First-principles data

With r2SCAN+rVV10, we obtain for the reaction Ge2H6(g) → Ge2H5* + H* (dissociative adsorption; Ge2H5 goes to the Ge adatom and H to the Ge rest atom) at an adatom and the nearest rest atom (bare Ge and bare Ge) on clean Ge(111)-(2×2) adatom reconstruction (1.66 nm² simulation cell) a d(Ge–Ge) at the TS (bond formed) of 2.84 Å, a d(H–Ge) at the TS (bond formed) of 1.81 Å, a d(Ge–H) at the TS (bond cleaved) of 1.83 Å and a lower bound on ν_imag at the transition state of 644 cm-1.